scalar-relativistic Hartree-Fock run on an isolated pair of neutral Xe and Tl atoms, lowest electronic state found, relative to the separate atoms (remark: not checked against measurements; lacks spin-orbit coupling, which matters here) finished: two-body interaction energy at 2 Å separation = 11.01 eV, two-body interaction energy at 2.2 Å separation = 6.108 eV, two-body interaction energy at 2.4 Å separation = 3.450 eV, two-body interaction energy at 2.6 Å separation = 1.968 eV, two-body interaction energy at 2.8 Å separation = 1.126 eV, two-body interaction energy at 3 Å separation = 0.644 eV
scalar-relativistic PBE0 run on K + Co system (two neutral atoms in free space), lowest potential curve found, separated-atom asymptote set to zero (remark: not checked against measurements) finished: two-body interaction energy at 0.2 Å separation = 9677.1 eV, two-body interaction energy at 0.25 Å separation = 6020.9 eV, two-body interaction energy at 0.3 Å separation = 3884.4 eV, two-body interaction energy at 0.35 Å separation = 2599.1 eV, two-body interaction energy at 0.4 Å separation = 1811.8 eV, two-body interaction energy at 0.45 Å separation = 1313.8 eV
scalar-relativistic MP2 run on Ne + Ti system (two neutral atoms in free space), lowest potential curve found, separated-atom asymptote set to zero (remark: not checked against measurements) finished: two-body interaction energy at 0.4 Å separation = 984.2 eV, two-body interaction energy at 0.45 Å separation = 713.3 eV, two-body interaction energy at 0.5 Å separation = 515.4 eV, two-body interaction energy at 0.6 Å separation = 281.1 eV, two-body interaction energy at 0.7 Å separation = 165.3 eV, two-body interaction energy at 0.8 Å separation = 104.4 eV
scalar-relativistic PBE0 run on C + Fe system (two neutral atoms in free space), lowest potential curve found, separated-atom asymptote set to zero (remark: not checked against measurements) finished: two-body interaction energy at 0.1 Å separation = 11115.8 eV, two-body interaction energy at 0.125 Å separation = 7751.0 eV, two-body interaction energy at 0.15 Å separation = 5651.4 eV, two-body interaction energy at 0.2 Å separation = 3239.2 eV, two-body interaction energy at 0.25 Å separation = 1992.8 eV, two-body interaction energy at 0.3 Å separation = 1302.9 eV
scalar-relativistic LDA run on He + I system (two neutral atoms in free space), lowest potential curve found, separated-atom asymptote set to zero (remark: not checked against measurements) finished: two-body interaction energy at 0.35 Å separation = 639.6 eV, two-body interaction energy at 0.4 Å separation = 459.7 eV, two-body interaction energy at 0.45 Å separation = 341.8 eV, two-body interaction energy at 0.5 Å separation = 260.4 eV, two-body interaction energy at 0.6 Å separation = 158.0 eV, two-body interaction energy at 0.7 Å separation = 97.92 eV
scalar-relativistic Hartree-Fock run on an isolated pair of neutral Be and I atoms, lowest electronic state found, relative to the separate atoms (remark: not checked against measurements; the basis may hold a barely bound electron too tightly) finished: two-body interaction energy at 0.3 Å separation = 1744.5 eV
scalar-relativistic PBE0 run on Cu + Lu system (two neutral atoms in free space), lowest potential curve found, separated-atom asymptote set to zero (remark: not checked against measurements) finished: two-body interaction energy at 1.4 Å separation = 20.21 eV, two-body interaction energy at 1.5 Å separation = 12.58 eV, two-body interaction energy at 1.6 Å separation = 7.696 eV, two-body interaction energy at 1.8 Å separation = 2.506 eV, two-body interaction energy at 2 Å separation = -0.112 eV, two-body interaction energy at 2.2 Å separation = -1.373 eV
scalar-relativistic CCSD(T) run on Mg + Cd system (two neutral atoms in free space), lowest potential curve found, separated-atom asymptote set to zero (remark: not checked against measurements) finished: two-body interaction energy at 3 Å separation = 0.122 eV
scalar-relativistic CCSD(T) run on Mo + In system (two neutral atoms in free space), lowest potential curve found, separated-atom asymptote set to zero (remark: not checked against measurements; less sure, as one determinant describes the pair poorly) finished: two-body interaction energy at 1.6 Å separation = 20.71 eV
scalar-relativistic Hartree-Fock run on Ge + Xe system (two neutral atoms in free space), lowest potential curve found, separated-atom asymptote set to zero (remark: not checked against measurements) finished: two-body interaction energy at 1.3 Å separation = 65.62 eV, two-body interaction energy at 1.4 Å separation = 46.27 eV, two-body interaction energy at 1.5 Å separation = 32.74 eV, two-body interaction energy at 1.6 Å separation = 23.21 eV, two-body interaction energy at 1.8 Å separation = 11.71 eV, two-body interaction energy at 2 Å separation = 5.974 eV
scalar-relativistic MP2 run on Ar + Tc system (two neutral atoms in free space), lowest potential curve found, separated-atom asymptote set to zero (remark: not checked against measurements) finished: two-body interaction energy at 0.3 Å separation = 5499.1 eV, two-body interaction energy at 0.35 Å separation = 3830.9 eV, two-body interaction energy at 0.4 Å separation = 2662.9 eV, two-body interaction energy at 0.45 Å separation = 1903.2 eV, two-body interaction energy at 0.5 Å separation = 1402.6 eV, two-body interaction energy at 0.6 Å separation = 811.3 eV
scalar-relativistic CCSD(T) run on Cr + Re system (two neutral atoms in free space), lowest potential curve found, separated-atom asymptote set to zero (remark: not checked against measurements; lacks spin-orbit coupling, which matters here; less sure, as one determinant describes the pair poorly) finished: two-body interaction energy at 1.6 Å separation = 2.122 eV